Simulation summary

Task: estimate the r2SCAN meta-GGA result for GeSSb$_{4}$Te$_{6}$ in P$\bar{3}$m1.
Answer: CBM effective mass 0.12 m0

Q: What does EAM (force field) give for WCu5 in C2/m?
A: The volume is 13.2 A^3/atom.

Task: estimate the PBEsol+DMFT result for CN$_{3}$NbTi$_{3}$ in Pmm2.
Answer: highest long-lived on-site d-electron moment in the paramagnetic (PM) phase 0.108 Bohr magnetons, max. d-shell μ$_{inst}$ 1.622 Bohr magnetons and quasiparticle mass enhancement factor m*/m$_{b}$ 1.150

Task: estimate the PET-OMat-S (machine-learned potential) result for Ag$_{2}$CdSeSiTe$_{3}$ in Cm.
Answer: G$_{H}$ 14.11 GPa, VRH Young's modulus 37.89 GPa, ν$_{H}$ 0.343, longitudinal wave speed c$_{L}$ in a polycrystal 3.272 km/s, polycrystalline transverse sound velocity 1.601 km/s and θ$_{D}$^el 170.7 K

Q: What does DFT (PBEsol) give for Al$_{4}$ErNb in F$\bar{4}$3m?
A: The ρ is 5.851 g/cm³, the mean NN distance is 2.791 Å, the lattice parameter a is 7.476 Å and the average distance from the Er site to its 16 nearest neighbors is 3.134 Å.

Q: What does DFT (PBEsol) give for S$_{5}$Ta$_{2}$ in C2/m?
A: The θ$_{D}$^el is 203.6 K.

Q: What does PET-OMAD-S (machine-learned potential) give for CaPbTe$_{2}$ in R$\bar{3}$m?
A: The volume is 32.7 A^3/atom.

Q: What does MACE-MPA-0 (machine-learned potential) give for Ni2As in Fm-3m?
A: The bulk modulus K is 153 GPa.